First-principles data

crystal, symmetry, case, functional, remark, surface energy [J/m²]
Hf2TiO6, P212121, (120) surface, r2SCAN, may be polar, 1.49
SrNdAlGeO6, R3, (01-18) surface, r2SCAN, -, 1.47
Gd7HfV7SiO32, Fmm2, (120) facet, r2SCAN, -, 0.89
YB2C2, P4/mbm, (101) facet, r2SCAN, -, 1.91
K2ReO4, I4/mmm, (001) facet, r2SCAN, -, 0.19
LiY2CuSe4, Pmn21, (011) facet, r2SCAN, -, 0.43
TlScO2(OH)2, Pm, (11-1) facet, r2SCAN+rVV10, -, 0.93
BaHfN2, P4/nmm, (001) surface, r2SCAN, -, 0.57
NaAgMoO4, Imma, (100) facet, r2SCAN, -, 0.46
La6PtGa2, P-62m, (11-21) surface, r2SCAN, -, 0.87
LiCaYMoO6, Pc, (101) surface, r2SCAN, -, 1.00
SrCa2Cu2ZnSi3, Cmcm, (112) facet, LDA, -, 1.08
Ca4NiO6, R-3c, "(11-20) surface, no spin", r2SCAN, -, 1.10
BaIn2O4, P21/c, (102) facet, r2SCAN, -, 1.03
MgCd2As6O18, R-3m, (01-12) facet, r2SCAN+rVV10, -, 1.26
CuInTeS, Cc, (010) facet, r2SCAN+rVV10, -, 0.53
Y2Ni2O7, Fd-3m, "(211) facet, non-spin-polarized", r2SCAN, -, 1.65
LiCu3AlSbO6, C2/c, (13-2) surface, r2SCAN, -, 1.01
BeGeAs2, Pca21, (110) facet, r2SCAN, -, 0.87
zirconium diarsenide, Pnma, (101) facet, r2SCAN, -, 1.09
Ag3Br4, R-3m, (0001) facet, r2SCAN+rVV10, -, 0.13
TaNbN2, P-6m2, (10-10) surface, r2SCAN, -, 2.98
Ba10CuB5N12, I-42m, (001) facet, r2SCAN, -, 0.60
Zr2CdO, P63/mmc, (0001) surface, r2SCAN, -, 1.27
Pb9Bi8Te9, Amm2, (010) facet, r2SCAN+rVV10, -, 0.25
La3Ni2Cu9, Immm, "(130) facet, non-spin-polarized", r2SCAN, -, 1.20
Hf4Zr8C8S5, P-6m2, (0001) facet, r2SCAN, -, 0.85
Nb10ZnAl4, P2/m, (101) facet, r2SCAN, -, 2.24
TaRu7, P-6m2, (20-21) facet, r2SCAN, -, 2.96
Fe6CoPd, P4/mmm, (102) facet, r2SCAN, -, 2.37
Tl2Ge2O7, C2/m, (110) surface, r2SCAN, -, 0.71
Li4WO5, P-1, (010) facet, r2SCAN, may be polar, 1.02